Calculated properties

When rhenium-doped 2H-MoSe₂ (P63/mmc) at a doping level of 5.0×10²⁰ atoms/cm³ (3.12% Mo-site substitution) (bulk layered structure, periodically repeated neutral impurities, r2SCAN+rVV10 lattice of the pure host, spin-orbit coupling not included) is calculated with r²SCAN on r²SCAN+rVV10 geometries (remark: not checked against measurements), the CBM weight on Re is 8.7 % and the CBM spin splitting (minority − majority) is 0.014 eV.

We ran TASK on r²SCAN+rVV10 geometries on 2H-WSe2 (P63/mmc) with Re on 4.17% of the W sites (6.7×10²⁰ cm⁻³) (bulk layered crystal, periodic array of neutral dopants, at the undoped r2SCAN+rVV10 lattice, site symmetry mm2, no spin-orbit coupling) (remark: not checked against measurements; another form is close in energy, and other methods may prefer it) and found that its CBM weight on Re is 7.2 % and its CBM spin splitting (minority − majority) is -0.081 eV.